{"compound": "LiCu3MgSi2S7", "space_group": "Cc", "method": "r2SCAN meta-GGA", "B0 [GPa]": 68}
{"compound": "Ni8IrAl8Si2", "space_group": "R3m", "method": "r2SCAN meta-GGA", "B0 [GPa]": 176}
{"compound": "tetragonal AlCuSi2N4", "space_group": "I-4, No. 82", "method": "r2SCAN meta-GGA", "B0 [GPa]": 236}
{"compound": "Rh4Pd2Be5", "space_group": "I4/mmm", "method": "r2SCAN meta-GGA", "B0 [GPa]": 213}
{"compound": "tetragonal Sn2RhNiCo2Mn2", "space_group": "P-4m2, No. 115", "method": "r2SCAN meta-GGA", "B0 [GPa]": 164}
{"compound": "Ga5Al3GeO14", "space_group": "Cm", "method": "r2SCAN meta-GGA", "B0 [GPa]": 187}
{"compound": "monoclinic Se8O15", "space_group": "C2, No. 5", "method": "r2SCAN meta-GGA", "B0 [GPa]": 24}
{"compound": "KNiCu5AlAs2", "space_group": "R3m", "method": "r2SCAN meta-GGA", "B0 [GPa]": 75}
{"compound": "orthorhombic NiCs2O4", "space_group": "Pnma, No. 62", "method": "r2SCAN meta-GGA", "B0 [GPa]": 26}
{"compound": "rhombohedral Pt2Ti9C8", "space_group": "R-3m, No. 166", "method": "r2SCAN meta-GGA", "B0 [GPa]": 242}
{"compound": "orthorhombic Co5Fe2YB2", "space_group": "Cmmm, No. 65", "method": "r2SCAN meta-GGA", "B0 [GPa]": 189}
{"compound": "tetragonal Ga38Co39Zr3", "space_group": "P4/m, No. 83", "method": "r2SCAN meta-GGA", "B0 [GPa]": 176}
{"compound": "Cr8MnNi3", "space_group": "C2/m", "method": "r2SCAN meta-GGA", "B0 [GPa]": 128}
{"compound": "CaNi3B2", "space_group": "P6/mmm", "method": "DFT (PBEsol)", "B0 [GPa]": 184}
{"compound": "cubic NiSi2", "space_group": "Fm-3m, No. 225", "method": "r2SCAN meta-GGA", "B0 [GPa]": 162}
{"compound": "triclinic Al2Mg15LiTe18", "space_group": "P-1, No. 2", "method": "r2SCAN meta-GGA", "B0 [GPa]": 28}